Crystal & Space group & Theory & Result \\
\hline
Tl₂Au₂Se₃S & Amm2 & DFT (r2SCAN) & theoretical density 8.198 g/cm³; average nearest-neighbor distance ⟨d_NN⟩ 2.683 Å; lattice parameter along the a axis 3.623 Å; unit-cell parameter b 10.90 Å; c 10.99 Å; avg. NN distance at the Tl site (14 neighbors) 3.598 Å \\
ZrAgAl & P6̄m2 & hybrid DFT (HSE06) & frequency of the lowest Γ-point optical mode (negative values denote imaginary frequencies) 110.2 cm^-1 \\